Calculated properties

- O interstitial near the amorphous HfO2/amorphous In3GaZn2O8 interface, 2.8 Å from interface 1 in a-HfO2, coordinated by 3 Hf and 1 O in the +2 charge state and by 3 Hf in the -2 charge state: r2SCAN (remark: one site in one model; a metastable level in HSE06; the glass itself may hold the carrier; the defect moves or rebonds away from this site; the same calculation in HSE06 missed its lab check) transition level above valence band of amorphous In3GaZn2O8 (0/-1) 0.31 eV
- near-interfacial V_O in an amorphous Al2O3/In3GaZn2O8 bilayer, both layers amorphous, distance to interface 2 = 4.2 Å, in a-In3GaZn2O8, In coordination number 3: TASK (remark: one site in one model; one charge is only metastable; the glass itself may hold the carrier; the defect moves or rebonds away from this site; not converged with the cell's size; a lower structure may be missing; the same calculation in HSE06 missed its lab check) transition level above valence band of amorphous In3GaZn2O8 (+2/+1) 2.92 eV, transition level above valence band of amorphous In3GaZn2O8 (+2/0) 2.09 eV